Computed values

PBEsol on rescaled r2SCAN geometries gives a free-standing 1.02 nm thick (100) film of scandium trialuminide (Al₃Sc) (Pm-3m) (5 atomic layers thick, Al-terminated top and bottom, top side covered with 6 ordered F adatoms per nm², current in the [011] direction at 300 K) (remark: not checked against measurements) a G_ball/W of 5.06 G₀/nm, an area-normalized ballistic conductance of 0.385 ×10¹⁵ S/m², a ballistic conductance per area normalized to the bulk value of 0.669, a conductivity relative to bulk at the same constant relaxation time of 0.489 and a ballistic conductance ratio G/G_clean (same crystallographic direction) of 0.743.

RPBE on rescaled r2SCAN geometries predicts that a free-standing 1.09 nm thick (110) film of Ir (Fm-3m) (8 atomic layers, with 9.5 Cl atoms/nm² adsorbed in an ordered layer on the top face, 300 K, current along [001]) (remark: not checked against measurements; functionals differ widely on its moments; the adsorbed atoms are so close that they probably repel and overlap) has a ballistic conductance per width G/W at -0.2 eV relative to the Fermi level of 12.7 G₀/nm, a ballistic conductance per width G/W at -0.1 eV relative to the Fermi level of 12.9 G₀/nm, a ballistic conductance per width G/W at +0.1 eV relative to the Fermi level of 15.0 G₀/nm and a ballistic conductance per width G/W at +0.2 eV relative to the Fermi level of 15.2 G₀/nm.